First-principles data

[r2SCAN meta-GGA] IrNiTi2(100) (space group Fm-3m), top layer a half-occupied layer of Ti, then NiIr: tensile surface stress τ averaged over in-plane directions = 2.5 N/m
[r2SCAN meta-GGA] Ir3Fe(110) (space group Pm-3m), top layer a half-occupied layer of Ir, then FeIr: tensile surface stress τ averaged over in-plane directions = 2.1 N/m
[r2SCAN meta-GGA] antiperovskite InCo3N(111), top layer a half-occupied layer of N, then Co3In: tensile surface stress τ averaged over in-plane directions = 1.7 N/m
[r2SCAN meta-GGA] In2Sr3Ge(021) (space group Cmcm), top layer In, then Sr and In: tensile surface stress τ averaged over in-plane directions = 0.5 N/m
[r2SCAN meta-GGA] GaInZnO4(11-20) (space group R3m), top layer GaInZnO4, then GaInZnO4: tensile surface stress τ averaged over in-plane directions = 1.2 N/m
[r2SCAN meta-GGA] Nb5TiC4(100) (space group C2/m), top layer Nb2C, then TiNbC2: tensile surface stress τ averaged over in-plane directions = 2.2 N/m
[r2SCAN meta-GGA] NiCrP(210) (space group Pnma), top layer P, then Cr: tensile surface stress τ averaged over in-plane directions = 1.9 N/m
[r2SCAN meta-GGA] Zn4Au4La3(011) (space group Immm), top layer LaZn, then Au: tensile surface stress τ averaged over in-plane directions = 0.5 N/m
[r2SCAN meta-GGA] TaLi4O5(110) (space group I4/m), top layer Li, then O: tensile surface stress τ averaged over in-plane directions = 1.0 N/m
[r2SCAN meta-GGA] TaPtBaO6(11-22) (space group P312), top layer a half-occupied layer of O, then O, a half-occupied layer of O and BaPtTa: tensile surface stress τ averaged over in-plane directions = 0.2 N/m
[r2SCAN meta-GGA] TiNiSi-type CoMnSi(001), top layer Mn, then Si: tensile surface stress τ averaged over in-plane directions = 0.2 N/m
[r2SCAN meta-GGA] Ru2O5 (space group C2/c), (100) surface, ending in O over Ru: tensile surface stress τ averaged over in-plane directions = 0.4 N/m
[r2SCAN meta-GGA] CuRbCl3(100) (space group C2/c), top layer RbCl, then Cl: tensile surface stress τ averaged over in-plane directions = 0.2 N/m
[r2SCAN+rVV10] SrSbSe2F(111) (space group P4/nmm), top layer a half-occupied layer of F, then SbSe: tensile surface stress τ averaged over in-plane directions = -0.5 N/m
[r2SCAN meta-GGA] Ir2YB2(111) (space group Fddd), top layer Y, then B: tensile surface stress τ averaged over in-plane directions = 0.8 N/m
[r2SCAN meta-GGA] K2Y4Cu4Se9 (space group C2/m), (20-1) surface, ending in K over half a plane of Se, Se, Cu and YCu: tensile surface stress τ averaged over in-plane directions = -0.1 N/m
[r2SCAN meta-GGA] SnIn5Mg6(123) (space group Immm), top layer SnIn5Mg6, then SnIn5Mg6: tensile surface stress τ averaged over in-plane directions = 1.1 N/m
[r2SCAN meta-GGA] ZrRhZn (space group Cmcm), (130) surface, ending in Rh over Zr: tensile surface stress τ averaged over in-plane directions = 1.9 N/m
[r2SCAN meta-GGA] ZnCu2Sr2O2S2(001) (space group I4/mmm), top layer a half-occupied layer of Cu, then S: tensile surface stress τ averaged over in-plane directions = -0.9 N/m
[r2SCAN+rVV10] BiAg3Te4(100) (space group C2/m), top layer a half-occupied layer of Ag, then Te: tensile surface stress τ averaged over in-plane directions = 1.0 N/m
[r2SCAN meta-GGA] Al3NiCa2(10-10) (space group P63/mmc), top layer Ca2Al, then 2 Al: tensile surface stress τ averaged over in-plane directions = 1.4 N/m
[r2SCAN meta-GGA] Al2GaBiO6(110) (space group C2/c), top layer O, then Bi: tensile surface stress τ averaged over in-plane directions = 3.9 N/m
[r2SCAN meta-GGA] MgSb2O6(100) (space group P42/mnm), top layer 3 O, then MgSb2: tensile surface stress τ averaged over in-plane directions = 1.1 N/m
[r2SCAN meta-GGA] Ti5Si2C3 MAX phase(01-12), top layer Si, then Ti, Ti, C and TiC: tensile surface stress τ averaged over in-plane directions = 1.9 N/m
[r2SCAN meta-GGA] Cu2MgLa2(201) (space group P4/mbm), top layer Cu, then La: tensile surface stress τ averaged over in-plane directions = 0.7 N/m
[r2SCAN meta-GGA] GaPt5P(101) (space group P4/mmm), top layer a half-occupied layer of Pt, then Pt and Pt: tensile surface stress τ averaged over in-plane directions = 1.2 N/m
[r2SCAN meta-GGA] Mo5B2P(001) (space group I4/mcm), top layer a half-occupied layer of P, then 2 Mo: tensile surface stress τ averaged over in-plane directions = 1.0 N/m
[r2SCAN+rVV10] GaZnAgSe3(010) (space group Cm), top layer GaZnAgSe3, then GaZnAgSe3: tensile surface stress τ averaged over in-plane directions = 0.7 N/m
[r2SCAN meta-GGA] SnCa2O2S2(111) (space group C2/m), top layer O, then S: tensile surface stress τ averaged over in-plane directions = 0.8 N/m
[r2SCAN meta-GGA] WTiN2(110) (space group P4/mmm), top layer WTiN2, then WTiN2: tensile surface stress τ averaged over in-plane directions = 7.9 N/m
[r2SCAN meta-GGA] BaAg (space group Pnma), (100) surface, ending in Ag over Ba: tensile surface stress τ averaged over in-plane directions = 0.0 N/m
[r2SCAN meta-GGA] Al8Fe3(001) (space group C2/c), top layer Al, then Fe, Al and Al: tensile surface stress τ averaged over in-plane directions = 0.6 N/m